Crystal, Space group, Theory, Volume [Å^3/atom]
In3AlAs4, Cm, PBEsol, 26.6
Mn2HgGe, Pmmm, PBE, 15.8